AlTaO4 (space group I41/a), at 600 K by r2SCAN → cubic anharmonic force as a percentage of the harmonic force at classical thermal displacements 16, four-phonon percentage of the total scattering rate of heat-carrying phonons 5, coherence contribution to lattice thermal conductivity in percent 17
C3H4CuN3S (space group P21/c) by r2SCAN+rVV10 → Cu RMS displacement per axis at 298 K 0.135 Å, C RMS displacement per axis at 298 K 0.126 Å, N RMS displacement per axis at 298 K 0.119 Å, H RMS displacement per axis at 298 K 0.214 Å, S RMS displacement per axis at 298 K 0.119 Å
delafossite CuGaO2 (space group R-3m) by r2SCAN → phonon free energy Fph(50 K) 65 meV atom⁻¹, phonon free energy Fph(100 K) 63 meV atom⁻¹, phonon free energy Fph(200 K) 53 meV atom⁻¹, phonon free energy Fph(298 K) 36 meV atom⁻¹, phonon free energy Fph(600 K) -53 meV atom⁻¹, phonon free energy Fph(1000 K) -227 meV atom⁻¹
MgAlO5P (space group P21/c), p-type transport by r2SCAN + SOC (remark: The holes are so heavy that they may hop rather than move in bands, which the calculation assumes) → (S²σ/τ)_max at T = 300 K 8.8 ×10¹⁰ W/(m K² s), (S²σ/τ)_max at T = 600 K 12 ×10¹⁰ W/(m K² s), (S²σ/τ)_max at T = 900 K 12 ×10¹⁰ W/(m K² s)